Calculated properties

At the DFT (r2SCAN) level, orthorhombic AuLi2As (Cmcm, no. 63) shows a first-neighbor distance r(Au–As) of 2.51 Å and a first-neighbor distance r(Li–As) of 2.65 Å.